Computed values

1. clean Al(111), surface Al atom (bonded to 7 Al, and to Cl and Mo of the adsorbate; 0.3 Å above the adsorbate-free surface's top heavy atom) beside the adsorbed product of the step MoCl5 → MoCl4* + Cl*, 0.91 nm⁻² coverage: r2SCAN+rVV10 (remark: the product may have lower forms) length of the shortest aluminum–aluminum bond 2.82 Å, maximum Al–Al bond length 2.99 Å, d(Al–Cl_ads) 2.31 Å, d(Al–Mo_ads) 3.01 Å